orthorhombic ZrNb2Mo2(001) slab [Cmcm], thickness t = 4.7 Å
functional: DFT-HSE06
E_vac − E_F: 4.4 eV

trigonal TaReSi [P31m]
functional: r²SCAN+SOC
electronic density of states near the Fermi level (within about 0.4 eV): 0.532 states/eV per atom

tetragonal InTe [I4/mcm], Lu substituting for In (10-fold site), 1 in 16
functional: DFT-HSE06
remark: doubtful: the cell's symmetry or starting geometry may have kept it from a lower structure
substitution energy E_sub: -0.9 eV

monoclinic RbSnCl2I(001) slab [P2_1/m], thickness t = 8.2 Å
functional: HSE12
remark: doubtful: the cell's symmetry or starting geometry may have kept it from a lower structure
ionization potential (IP): 5.8 eV